1. Pd3AuAs8 (R-3): r2SCAN permittivity at 633 nm (ε1) 9.9, permittivity at 633 nm (ε2) 33
2. ZrNbMn (Imma): r2SCAN bulk modulus 115 GPa
3. Rb<sub>2</sub>LiBS<sub>3</sub> (C2): r2SCAN+rVV10 shifted to the HSE06 gap refractive index at 589 nm (at 47° from a) 1.82, refractive index at 589 nm (along b) 1.98, refractive index at 589 nm (at 31° from c) 2.01
4. ordered Cd<sub>0.5</sub>Zn<sub>0.5</sub>Te (P-4m2): r2SCAN+SOC valence split off energy 0.84 eV, valence spin splitting 0.00 meV, conduction spin splitting 0.00 meV
5. langasite-type La<sub>3</sub>Ga<sub>5</sub>ZrO<sub>14</sub>: r2SCAN electrons per atom (filled shells, Ga 4p) 0.8, band centre from the valence band top (filled shells, Ga 4p) -2.86 eV, electrons per atom (filled shells, Zr 4d) 1.7, band centre from the valence band top (filled shells, Zr 4d) -2.61 eV, electrons per atom (filled shells, O 2p) 4.9, band centre from the valence band top (filled shells, O 2p) -1.63 eV
6. Hg<sub>3</sub>SbI<sub>3</sub> (Pm): r2SCAN+rVV10 electron density of states mass 0.19 m_e, effective density of conduction states at 300 K 2.1e+18 per cm³, distance to the next conduction band 0.73 eV, hole mass 0.20 m_e, hole density of states mass 0.60 m_e, effective density of valence states at 300 K 1.2e+19 per cm³
7. Zn<sub>9</sub>Mn<sub>3</sub>(PO<sub>4</sub>)<sub>8</sub> (P-1): r2SCAN+U magnetisation 0.089 T
8. TlC<sub>3</sub>H<sub>2</sub>S (P-1): r2SCAN bulk modulus 18 GPa
9. HfCo<sub>5</sub> (P6/mmm): r2SCAN plasma frequency 4.15 eV, rms Fermi velocity 2.80 ×10⁵ m/s, resistivity times mean free path 10.6 ×10⁻¹⁶ Ω m², lowest plasma frequency 3.88 eV, highest plasma frequency 4.63 eV, resistivity times mean free path along best axis 10.5 ×10⁻¹⁶ Ω m²
10. Ba<sub>3</sub>Hf<sub>2</sub>S<sub>7</sub> (Cmmm): r2SCAN+rVV10 hole mass (along a) 0.93 m_e, hole mass (along b) 1.4 m_e, hole mass (along c) 42 m_e
11. YCoRu (Imma): r2SCAN bulk modulus 134 GPa
12. MgPo(BO<sub>3</sub>)<sub>2</sub> (R-3): r2SCAN hole mass (in the ab plane) 1.9 m_e, hole mass (along c) 6.7 m_e
13. CaTiF5 (P21/c): r2SCAN+U net magnetic moment 0.14 μB per atom
14. Ca3Ir2Sn4 (C2/m): r2SCAN absorption of a small sphere in water (400 to 700 nm) 19 μm²/μm³, absorption of a small sphere in water (700 to 1350 nm) 5.9 μm²/μm³
15. Pd6ZnAl (P4/mmm): r2SCAN reflectance (450 nm) 62 %, reflectance (550 nm) 66 %, reflectance (633 nm) 61 %, reflectance (650 nm) 60 %
16. TiRh2Zn (P4/mmm): r2SCAN field gradient Vzz (Zn) 0.20 ×10²¹ V/m², field gradient's asymmetry (Zn) 0.00, quadrupole coupling size (Zn) 0.583 MHz, highest NQR line (Zn) 0.175 MHz
17. KTl<sub>2</sub>PO<sub>4</sub> (Pmn2<sub>1</sub>): r2SCAN+rVV10 shifted to the HSE06 gap calculated onset above band gap 0.96 eV, onset of direct absorption at 10 per μm 4.12 eV, direct absorption at 589 nm 0.00 per μm, efficiency of an ideal solar cell 0.5 μm thick by direct absorption 5.3 %
18. BaSr<sub>3</sub>Ir (P2<sub>1</sub>): r2SCAN+rVV10 elastic constant (C44) 7.3 GPa, elastic constant (C55) 11.3 GPa, elastic constant (C66) 10.5 GPa, elastic constant (C15) 0.0 GPa, elastic constant (C25) 0.4 GPa, elastic constant (C35) 0.3 GPa
19. Bi2GeO5 (Cmc21): r2SCAN bulk modulus 67 GPa
20. Yb<sub>4</sub>Cu<sub>2</sub>Sn<sub>5</sub> (Pmmn): r2SCAN electrons per atom (filled shells, Sn 5s) 1.3, band centre from the Fermi level (filled shells, Sn 5s) -7.37 eV, electrons per atom (filled shells, Sn 5p) 2.9, band centre from the Fermi level (filled shells, Sn 5p) -2.47 eV
21. La<sub>2</sub>Ni<sub>9</sub>Al (Cmmm): r2SCAN mean Bader basin volume (La) 19.4 Å³, mean Bader basin volume (Ni) 13.9 Å³, mean Bader basin volume (Al) 7.7 Å³
22. AgXeF<sub>9</sub> (I4/m): r2SCAN+rVV10 hole mass (in the ab plane) 3.1 m_e
23. Ba<sub>3</sub>Ti<sub>4</sub>Ta<sub>4</sub>O<sub>21</sub> (C2/c): r2SCAN bulk over shear modulus 1.78, longitudinal sound speed 6.35 km/s, transverse sound speed 3.60 km/s, mean sound speed 4.00 km/s, Debye temperature 506 K, minimum lattice thermal conductivity 1.4 W/(m K)
24. Sr<sub>3</sub>Sn<sub>2</sub>N<sub>2</sub> (I4/mmm): r2SCAN mean Bader charge (Sr) 1.40 e, mean Bader charge (Sn) -0.41 e, mean Bader charge (N) -1.70 e